{"formula": "Sc2TiNbO7", "sg": "Cm", "xc": "DFT-PBEsol", "remark": "without LO-TO splitting", "top zone-centre optical mode [1/cm]": 798}
{"formula": "Y2Hf2GeSi", "sg": "P4mm", "case": "on the lattice of Y2Ti2GeSi", "xc": "hybrid DFT (HSE06)", "computed band gap E_g [eV]": 0.0}
{"formula": "ZrSn3Se8", "sg": "P2/m, No. 10", "xc": "rVV10", "remark": "without LO-TO splitting", "top zone-centre optical mode [1/cm]": 229}
{"formula": "Fe2Ta2Te5Se", "sg": "Pm, No. 6", "xc": "rVV10", "bulk modulus [GPa]": 34}